We ran r2SCAN on the (211) face of La2Se4Sr (space group I-42d) and found that its surface energy σ is 0.7 J/m2.
When Ni4GaGe (space group Pmn21) is calculated with r2SCAN, the bulk modulus K is 191 GPa.
We ran r2SCAN on a neutral Pt vacancy in Ba3Pt7Au8 (space group P-62m) and found that its change in net magnetic moment per vacancy is 0.00 μ_B.
When the (110) surface of Ti9Nb9Zn17Ga37 (space group Immm) is calculated with r2SCAN, the surface energy σ is 1.2 J/m2.
When CuMg (space group P6_3/mmc) is calculated with r2SCAN, the enthalpy of formation is -0.1 eV atom⁻¹.
We ran r2SCAN+rVV10 on GaAsO3 (space group C2/c) and found that its bulk modulus K is 65 GPa.
When LiMnO10Sb3 (space group P4_2nm) is calculated with r2SCAN+U, the enthalpy of formation is -1.7 eV atom⁻¹.
We ran HSE06 on BaC2N6Th2 (space group R-3m) and found that its theoretical smallest valence-to-conduction band separation at the same k-point is 3.21 eV and its theoretical E_gap with SO coupling is 2.91 eV.
When O8VYZr2 (space group I-42m) is calculated with r2SCAN, the enthalpy of formation is -3.5 eV atom⁻¹.
We ran r2SCAN on B12LiMn31Si8 (space group Pm) and found that its modulus of rigidity (G) is 115 GPa and its Young's modulus E is 272 GPa.
When the (221) surface of BaCu4O4 (space group P4/nbm) is calculated with r2SCAN, the surface energy σ is 0.5 J/m2.
When the (310) face of PZr3 (space group P4_2/n) is calculated with r2SCAN, the surface energy σ is 1.9 J/m2.
We ran r2SCAN on Fe3Sc2Si5 (space group P4/mnc) (remark: the magnetic order is undecided) and found that its magnetization M is 0.0 μB/atom.
When AlIrO4 (space group Cmmm) is calculated with HSE06, the cell volume per atom is 10 Å3/atom.
When a neutral N-site vacancy (V(N)) in LiN3Si2 (space group Cmc2_1) is calculated with r2SCAN, the change in net magnetic moment per vacancy is 1 μ_B.
We ran r2SCAN+rVV10 on NaC2H (space group Pbcm) and found that its magnetization M is 0.0 μB/atom.